When the gadolinium yttrium vanadium oxide GdY₃V₄O₁₆ (C222, #21) is calculated with r2SCAN shifted to the HSE06 gap, the optical absorption edge at 1 μm⁻¹ (direct transitions only) is 4.83 eV, the theoretical optical absorption onset relative to E_g is 0.35 eV, the optical absorption edge at 10 μm⁻¹ (direct transitions only) is 5.23 eV, the direct absorption coefficient at 589 nm is 0.00 per μm and the ideal solar cell efficiency for a 0.5 μm thick absorber with direct absorption only is 0.0 %.